Computed values

At the a hydrogen-like model (on r²SCAN's band mass) level, the point defect $\mathrm{Zn_{i}}$ in Cd$_{2}$OTe (space group I-42d) (remark: a hydrogen-like estimate) shows a donor CTL below the CB minimum of 0.01 eV and an energy separation between the deepest defect level and the nearest band edge of 0.02 eV.

According to r²SCAN+rVV10, against HSE06's band edges, the point defect $\mathrm{Ta_{Se}}$ in Ge$_{4}$Se$_{9}$ (space group Pca2$_{1}$) has a donor CTL below the CB minimum of 1.42 eV, an acceptor CTL w.r.t. VBM of 0.85 eV, an energy separation between the deepest defect level and the nearest band edge of 0.85 eV, a defect PL peak position of 0.80 eV and a classical carrier capture barrier ΔE$_{b}$ of 0.22 eV.

According to r²SCAN, against HSE06's band edges, the point defect $\mathrm{Cr_{As}}$ in AsIO$_{5}$ (space group Cc) has a donor CTL below the CB minimum of 1.78 eV, an acceptor CTL w.r.t. VBM of 2.14 eV and an energy separation between the deepest defect level and the nearest band edge of 1.78 eV.

At the r²SCAN, against HSE06's band edges level, Cu on Zn's site in Zn3BeO4 (space group I-42m) shows a donor CTL below the CB minimum of 2.75 eV, an acceptor CTL w.r.t. VBM of 2.88 eV and an energy separation between the deepest defect level and the nearest band edge of 0.64 eV.